First-principles data

Crystal, Symmetry, Functional, Mean distance d_avg of the 4 nearest atoms from the Tl site [Å]
In2GaTlSb4, Pm, PBEsol, 2.856